GGA-PBE gives a neutral H interstitial in WMoN2 (Pmm2) (32-atom cell) a largest displacement magnitude among host-lattice atoms of 0.181 Å. r²SCAN+D3(BJ) predicts that a neutral tellurium self-interstitial in Hf2S2SeTe (P3m1, no. 156) (periodic cell with 24 atoms) has a largest displacement magnitude among host-lattice atoms of 1.367 Å.